First-principles data

lone Mo adatom on two epitaxial Ag monolayers strained to the in-plane lattice of the underlying Pt(111) by RPBE (remark: the same calculation in r2SCAN+rVV10 missed its lab check on metal adatoms; the added element's arrangement is assumed) → E_ads (vs. isolated atom, negative = bound) -1.519 eV